First-principles data

a vacancy on the Si site near the interface of SiO2 and relaxed Si0.5Ge0.5 (001) (0.8 Å into the Si0.5Ge0.5 from interface 2, at a site bonded to 1 Ge + 2 O + 1 Si) was studied in r²SCAN (remark: one site in one model; includes a wider rearrangement of the stack; the same calculation in HSE06 missed its lab check), where its Hubbard U of the defect level, U_eff, with q = +1 as the middle charge state equals 0.06 eV. Within HISS, In on Si's site near the interface of amorphous SiO2 on amorphous InGaZnO4 (2.1 Å into the amorphous SiO2 from interface 1, at a site bonded to 4 O) (remark: one site in one model; includes a wider rearrangement of the stack; involves a charge at which the stack's own anions bond to each other; not converged with the cell's size; its depth differs with its charge; the same calculation in HSE06 missed its lab check) is found to have a Hubbard U of the defect level, U_eff, with q = 0 as the middle charge state of 0.14 eV.